{"formula": "LaYO3", "sg": "P3m1, no. 156", "case": "pressure: 6 GPa", "xc": "DFT (r2SCAN)", "remark": "doubtful", "harmonic mean of the directional hole effective masses [mₑ]": 1.202}
{"formula": "MgZnSe2", "sg": "P3m1, no. 156", "xc": "PW91", "CBM effective mass [mₑ]": 0.13}
{"formula": "GeSi3", "sg": "P-4m2", "case": "+3% shear strain between [110] and [001]", "xc": "DFT (PBEsol)", "elastic strain energy [meV atom⁻¹]": 4.106, "σ_shear [GPa]": 2.116}
{"formula": "hcp Re", "sg": "P6_3/mmc, no. 194", "case": "pressure: 10 GPa", "xc": "DFT (PBEsol)", "remark": "doubtful", "mean Fermi velocity ⟨v_F⟩ [10⁵ m/s]": 5.336}